{"formula": "adsorbed COOH on Ru(0001) with preadsorbed O at 9.8 atoms/nm²", "case": "lateral cell area: 1.02 nm²", "xc": "rev-vdW-DF2", "shortest bond from adsorbate O to surface Ru [Å]": 2.13, "shortest bond from adsorbate C to surface Ru [Å]": 2.05, "longest O-C bond length within the adsorbate [Å]": 1.32, "O-H bond length within the adsorbate [Å]": 0.98}